r²SCAN with HSE06 band edges gives Fe on Mg's site in MgPdPt2O6 (space group Cmmm) (in equilibrium with the phases into which the crystal would decompose) a formation energy with Fermi level at valence band top (charge +1) of 0.17 eV. r²SCAN with HSE06 band edges predicts that a Nb substitutional on Te (Nb_Te) in γ-tellurium(IV) oxide (space group #19) (at the defect's most favorable μ limit) (remark: further charges may be stable) has a formation energy with Fermi level at valence band top (charge +1) of -0.45 eV, a formation energy with Fermi level at valence band top (charge 0) of 2.27 eV and a formation energy with Fermi level at valence band top (charge -1) of 4.50 eV. r²SCAN with HSE06 band edges predicts that a Ti substitutional on Nb (Ti_Nb) in KNaLaNbO5 (space group #129) (at the defect's most favorable μ limit) (remark: further charges may be stable) has a formation energy with Fermi level at valence band top (charge +1) of -0.06 eV, a formation energy with Fermi level at valence band top (charge 0) of 0.93 eV and a formation energy with Fermi level at valence band top (charge -1) of 2.24 eV. r²SCAN with HSE06 band edges gives Sr on the Nd site (Sr_Nd) in double perovskite Sr2NdTaO6 (at the defect's most favorable μ limit) a formation energy with Fermi level at valence band top (charge 0) of 1.07 eV. r²SCAN with HSE06 band edges predicts that interstitial Ti in Ba3Ti2O7 (space group Fmm2) (in the growth that favours it most) (remark: further charges may be stable) has a formation energy with Fermi level at valence band top (charge +4) of -10.30 eV. r²SCAN with HSE06 band edges gives H in an interstitial position (H_i) in AgZn2GaO4 (space group #121) (Δμ from equilibrium with the host's decomposition products) a formation energy with Fermi level at valence band top (charge +1) of -0.31 eV. r²SCAN with HSE06 band edges predicts that a Nb substitutional on Mo (Nb_Mo) in In6MoO12 (space group #148) (at the defect's most favorable μ limit) has a formation energy with Fermi level at valence band top (charge -1) of 2.61 eV. r²SCAN with HSE06 band edges predicts that an O interstitial (O_i) in molybdic oxide (space group #33) (at the defect's most favorable μ limit) has a formation energy with Fermi level at valence band top (charge +2) of -0.04 eV and a formation energy with Fermi level at valence band top (charge +1) of 0.87 eV.